First-principles data

With HSE06 on r²SCAN geometries, we obtain for a Ga atom (bonded to 4 O; 3.54 Å from the defect) at an O vacancy holding one H (charge -1; as H on metal; the missing O was bonded to 1 In, 1 Ga and 2 Zn; nearest metals Zn at 1.8 Å, In at 2.0 Å, Ga at 2.2 Å, Zn at 2.3 Å and In at 3.4 Å) in non-crystalline InGaZnO4 formed by cooling at 270 kelvin per picosecond (remark: such values missed their lab check; a learned potential made the glass; it may ionize in a larger cell; metals trap two of the electrons, and in HSE06 such forms are almost never as stable as charge +1; includes a lasting rearrangement of the glass) a nuclear quadrupole coupling constant C_Q of ⁷¹Ga of -24.2 MHz.